DFT results

α-cristobalite SiO2(101) surface with 4.9 single silanol groups per nm², band of the C-C stretch of CH bonded to two C and Ru (mixed with the bend of CH bonded to two C and Ru; the higher in wavenumber of 2 such; 2 modes per cell) at the reacting site after the step O-H* + RuCp2 → O-Ru(C5H5)* + CpH, slab model with a cell area of 1.6 nm²
functional: GGA-PBEsol
remark: not checked against measurements; the product may have lower forms
absolute IR intensity A per cell (E-field perpendicular to the surface): 0.4 km/mol